[r2SCAN+rVV10//rev-vdW-DF2] reaction Mo((CH3)3CN)* + O* → Mo(CH3C(CH2)(CH3)N)* + OH* on Mo(110) (remark: this method puts whole depositions too far uphill; a bond is so stretched that an adsorbate may be little more than its pieces; a ligand is bound by another atom than usual): reaction energy with each species adsorbed separately = 0.90 eV